Computed values

| Compound | System | Theory | Remark | U_eff (q = +1) [eV] |
|---|---|---|---|---|
| V_O defect in the interface region of GeO2 on Ge(001) | d = 4.8 Å from interface 1 into a-GeO2, local coordination 2 × Ge | HISS | one site in one model; not converged with the cell's size; the same calculation in HSE06 missed its lab check | 0.96 |